LiLuSe2 (space group R-3m); DFT-PBEsol; volume: 21 Å³ per atom
beta-V2O5, vanadium-site nickel (Ni_V) (4-fold site), 1 out of 8; r2SCAN+D3(BJ); calculated largest eigenvalue gap in the neighborhood of the Fermi level: 1.167 eV; calculated occupied-unoccupied gap: 1.167 eV [lab value: undoped V2O5 (Pmmn): band gap 2.2 eV (indirect)]